When an O vacancy in the interfacial region of orthorhombic HfO2(100) on amorphous SiO2 (3.3 Å into the amorphous SiO2 from interface 2, at a site bonded to 2 Si, Fermi level at the VBM of orthorhombic HfO2, against O2 molecules) is calculated with HSE06 (remark: one site in one model; not checked against measurements), the defect formation energy in charge state +2 is 2.40 eV, the defect formation energy in charge state +1 is 4.61 eV and the defect formation energy in charge state 0 is 5.45 eV.

We ran HSE06 on interstitial O near the interface of amorphous ZrO2 on amorphous Al2O3 (1.2 Å into the amorphous Al2O3 from interface 2, bonded to 1 Al + 1 O + 1 Zr at charge 0, bonded to 2 Al + 1 Zr at charge -2, Fermi level at the VBM of amorphous ZrO2, against O2 molecules) (remark: one site in one model; the defect moves or rebonds away from this site; not converged with the cell's size; its depth differs with its charge; not checked against measurements) and found that its defect formation energy in charge state -2 is 4.92 eV.

When interstitial O near the interface of amorphous Al2O3 on amorphous InGa3Zn2O8 (2.2 Å into the amorphous InGa3Zn2O8 from interface 1, bonded to 1 Al + 1 In + 1 Zn at charge +2, bonded to 2 Al + 1 Ga + 1 Zn at charge -2, Fermi level at the VBM of amorphous InGa3Zn2O8, against O2 molecules) is calculated with HSE06 (remark: one site in one model; not converged with the cell's size; its depth differs with its charge; not checked against measurements), the defect formation energy in charge state -1 is 3.78 eV.

When V_N near the interfaces of Si3N4 on polar-terminated GaN (2.2 Å into amorphous Si3N4 from interface 2 (N face, (000-1), of GaN), site bonded to 3 Si, EF at the GaN VBM, relative to N2 molecules) is calculated with r2SCAN (remark: one site in one model; not checked against measurements), the defect formation energy in charge state 0 is 2.32 eV and the defect formation energy in charge state -1 is 5.67 eV.

When substitutional Cl on the O site in amorphous In-Zn-O (In:Zn = 1:5) (site average, EF at the conduction-band edge, referenced to ½Cl2 and ½O2) is calculated with DD-PBE0 (remark: a learned potential made the glass; not checked against measurements; the sites that gave a value needn't be typical; some sites trap no further electrons; some of its traps are shallow in r2SCAN, and may ionise in a larger cell), the formation energy in charge state -1 is 3.06 eV.

When interstitial-type O defect near the boundary of non-crystalline HfO2 on non-crystalline InGa3Zn2O8 (depth 0.7 Å from interface 1 into amorphous HfO2, bonded to 1 O (charge +2), to 2 Hf + 2 Zn (charge -2), EF at VBM(a-InGa3Zn2O8), relative to gas-phase O2 molecules) is calculated with HISS (remark: one site in one model; includes a wider rearrangement of the stack; not converged with the cell's size; not checked against measurements), the defect formation energy in charge state 0 is 0.51 eV.

When an O vacancy near the interface of SiO2 on relaxed Si0.5Ge0.5(001) (3.1 Å deep in amorphous SiO2 from interface 1, site coordinated to 2 Si, EF = 0 measured from the Si0.5Ge0.5 VBM, molecular O2 reference) is calculated with r2SCAN (remark: one site in one model; not converged with the cell's size; not checked against measurements), the defect formation energy in charge state +2 is 9.44 eV.

We ran RPBE//rev-vdW-DF2 on Ti(CH3CH(CH2)O)(CH3CH(CH3)O)3 adsorbed on Si/Ti-terminated C54-TiSi2(131) (axes a < b < c) (remark: the same calculation in rev-vdW-DF2 missed its lab check) and found that its E_f (vs. Ti(s), CH4(g), H2O(g), H2(g)) is 6.39 eV.

When SiHI2 on Si-precovered (11.8 nm⁻²), Si-terminated TaSi2(10-12) (periodic surface cell of 1.53 square nanometres) is calculated with rev-vdW-DF2 (remark: this method missed its lab check on clean surfaces), the formation energy relative to HI(g), SiH4(g) and H2(g) is -2.59 eV.

We ran RPBE//rev-vdW-DF2 on SiClI* on ScSi(010) (Sc/Si termination, cell with c < a < b) (remark: the same calculation in rev-vdW-DF2 missed its lab check) and found that its reaction energy of formation from gaseous HCl, SiH4, HI and H2 is -2.47 eV.

When O adatom on Ru(10-15) precovered with 11.8 O atoms per nm² (periodic surface cell of 1.35 square nanometres) is calculated with RPBE//rev-vdW-DF2 (remark: the same calculation in rev-vdW-DF2 missed its lab check on clean surfaces; the layer rearranges into a higher form than its reference, and a lower one may exist; the search may have missed a lower arrangement of the layer), the formation energy w.r.t. H2O(g) + H2(g) is 1.43 eV and the shift in adsorption energy vs. the clean surface (positive if weaker) is 1.90 eV.

We ran RPBE on r2SCAN geometries on V_Si× in zirconium silicide ZrSi2 [#63] (element-rich limits at μi = μi(pure element) or where a vacancy formation energy reaches zero, other compounds neglected) (remark: not checked against measurements) and found that its energy of formation at Zr-rich chemical potentials is 0.00 eV and its energy of formation at Si-rich chemical potentials is 0.83 eV.

We ran DD-PBE0 on V_O defect in amorphous In-Al-Zn oxide, In/Al/Zn = 3/1/2 (site-averaged, EF at the CBM, relative to ½O2) (remark: a learned potential made the glass; not checked against measurements; some of its traps are shallow in r2SCAN, and may ionise in a larger cell) and found that its formation energy in charge state 0 is 3.64 eV.

We ran optB88-vdW//rev-vdW-DF2 on a chemisorbed H atom on acac-modified Mo(110) (ligand density 1.7 nm⁻²) (1.75 nm² cell, acac: acetylacetonate) (remark: the same calculation in rev-vdW-DF2 missed its lab check on clean surfaces; the search may have missed a lower arrangement of the layer) and found that its E_f [reference species: H2(g)] is -0.74 eV.

When atomic H on Mo3Si(110), Si termination, precovered by 14.8 H per nm² (periodic surface cell of 1.35 square nanometres) is calculated with r2SCAN+rVV10//rev-vdW-DF2 (remark: the same calculation in rev-vdW-DF2 missed its lab check on clean surfaces), the E_f [reference species: H2(g)] is -0.29 eV and the shift in adsorption energy vs. the clean surface (positive if weaker) is -0.14 eV.

We ran r2SCAN+rVV10//rev-vdW-DF2 on SiH2CH3 adsorbed on Ni/Si-terminated NiSi(010) (axes b < a < c) (remark: the same calculation in rev-vdW-DF2 missed its lab check; a bond is so stretched that an adsorbate may be little more than its pieces; some starts fell apart, so it may be short-lived) and found that its formation energy relative to CH4(g), SiH4(g) and H2(g) is -1.17 eV.

When V_Ni× in nickel silicide Ni3Si [#221] (element-rich limits at μi = μi(pure element) or where a vacancy formation energy reaches zero, other compounds neglected) is calculated with r2SCAN (remark: not checked against measurements), the energy of formation at Ni-rich chemical potentials is 1.57 eV and the energy of formation at Si-rich chemical potentials is 0.99 eV.

We ran r2SCAN+rVV10//rev-vdW-DF2 on CH3N(CH2)CHCH* on Co/Si-terminated CoSi2(110) (remark: the same calculation in rev-vdW-DF2 missed its lab check) and found that its formation energy relative to CH4(g), NH3(g) and H2(g) is 3.81 eV.

We ran HISS on near-interfacial C-site Si in the SiO2/4H-SiC(1-100) system (0.7 Å into the 4H-SiC from interface 1, at a site bonded to 4 Si, Fermi level at the VBM of 4H-SiC, against Si and graphite) (remark: one site in one model; includes a wider rearrangement of the stack; a charge may be bound only by the small cell; not checked against measurements) and found that its defect formation energy in charge state 0 is 3.62 eV.

We ran HSE06 on a Ge vacancy near the GeO2/Ge(001) interface (0.1 Å into the amorphous GeO2 from interface 2, at a site bonded to 1 Ge + 3 O, Fermi level at the VBM of Ge, against Ge) (remark: one site in one model; the defect moves or rebonds away from this site; not checked against measurements) and found that its defect formation energy in charge state -1 is 2.52 eV and its defect formation energy in charge state -2 is 2.94 eV.

When N on O's site in amorphous In-Zn oxide (In:Zn = 1:2) (at an O site originally bonded to Zn at 1.94 Å, In at 2.17 Å, In at 2.17 Å, Zn at 2.32 Å, Fermi level at the conduction band minimum, against ½N2 and ½O2) is calculated with DD-PBE0 (remark: a learned potential made the glass; not checked against measurements, and a related check on crystals missed; a single hole may be bound too weakly; one site in one model), the formation energy in charge state 0 is 4.68 eV.

We ran HSE06 on Ge on Si's site near the interface of HfO2/SiO2 on Si(001) (0.7 Å into the amorphous SiO2 from interface 2, the first interface of SiO2 with HfO2, at a site bonded to 4 O, Fermi level at the VBM of Si, against Ge and Si) (remark: one site in one model; includes a wider rearrangement of the stack; not converged with the cell's size; not checked against measurements) and found that its defect formation energy in charge state -1 is 4.40 eV and its defect formation energy in charge state -2 is 4.03 eV.

When SiCl3 adsorbed on Si-terminated NiSi2(111) precovered with 5.2 Cl per nm² (periodic surface cell of 1.15 square nanometres) is calculated with RPBE//rev-vdW-DF2 (remark: the same calculation in rev-vdW-DF2 missed its lab check on clean surfaces), the formation energy relative to HCl(g), SiH4(g) and H2(g) is -1.50 eV and the shift in adsorption energy vs. the clean surface (positive if weaker) is 0.81 eV.

When SiH2Cl(ads) on NbSi2(10-12) (Si-term., 7.8 CH3/nm² preadsorbed) (periodic surface cell of 1.53 square nanometres) is calculated with r2SCAN+rVV10//rev-vdW-DF2 (remark: the same calculation in rev-vdW-DF2 missed its lab check on clean surfaces; the surface itself rearranges; the layer rearranges into a higher form than its reference, and a lower one may exist; may include a further rebuilding of the surface), the formation energy relative to SiH4(g), HCl(g) and H2(g) is -1.09 eV and the shift in adsorption energy vs. the clean surface (positive if weaker) is 0.76 eV.